First-principles data

BeICl (space group Cmmm) (carriers: holes) was studied in PBEsol, with the gap widened to HSE06's, where its high-frequency dielectric constant with the band gap corrected to the HSE06 value equals 3.2 and its static dielectric constant ε$_{0}$ with a scissor correction to the HSE06 gap equals 4.2.
Within PBEsol, with the gap widened to HSE06's, trigonal Pb$_{3}$TeI$_{3}$Cl (space group P-3m1) (carriers: electrons) is found to have a high-frequency dielectric constant with the band gap corrected to the HSE06 value of 7.5 and a static dielectric constant ε$_{0}$ with a scissor correction to the HSE06 gap of 53.5.
rocksalt CaO (carriers: holes) was studied in PBEsol, with the gap widened to HSE06's, where its high-frequency dielectric constant with the band gap corrected to the HSE06 value equals 3.4 and its static dielectric constant ε$_{0}$ with a scissor correction to the HSE06 gap equals 16.5.
Within PBEsol, with the gap widened to HSE06's, GaSe (space group P-3m1) (carriers: electrons) is found to have a high-frequency dielectric constant with the band gap corrected to the HSE06 value of 6.6 and a static dielectric constant ε$_{0}$ with a scissor correction to the HSE06 gap of 8.9.